{"compound": "Ir2NbO8Ti", "space_group": "No. 44", "method": "LAK", "remark": "doubtful", "density of states within about 0.4 eV of the Fermi level [states/eV per atom]": 0.319}
{"compound": "PbGe7", "space_group": "P3m1", "method": "optB86b-vdW", "formation energy [eV per atom]": 0.1}
{"compound": "GeO4Ti", "space_group": "No. 65", "method": "r2SCAN", "calculated band gap [eV]": 1.7}
{"compound": "O6SnSr2Ti", "space_group": "No. 99", "system": "+0.75% (001) biaxial strain", "method": "LDA", "remark": "doubtful", "mean electron effective mass [electron masses]": 2.90}
{"compound": "BNbO4", "space_group": "No. 65", "system": "in the unit cell of BVO4", "method": "PBE+U", "calculated band gap [eV]": 0.0}
{"compound": "AlMn2Sb", "space_group": "No. 4", "method": "PBE", "density of states within about 0.2 eV of the Fermi level [states/eV per atom]": 0.514, "spin polarisation near the Fermi level [%]": -42.86, "largest spin moment on one atom [μB]": 2.381}
{"compound": "Al6GaP7", "space_group": "No. 160", "system": "+3% uniaxial strain parallel to [1-100]", "method": "MACE-MPA-0+D3(BJ) (machine-learned potential)", "volume [Å³ per atom]": 20}
{"compound": "Mg4NbSb4Sc2V", "space_group": "No. 21", "method": "PET-OMat-S (machine-learned potential)", "formation energy [eV per atom]": -0.1}